Simulation summary

| crystal | space group | method | density of states within about 0.4 eV of the Fermi level [states/eV per atom] | largest spin moment on one atom [μB] | largest orbital moment on one atom, in size [μB] |
|---|---|---|---|---|---|
| Gd2YAg2Al | I4mm | r2SCAN+SOC | 0.663 | 6.926 | 0.013 |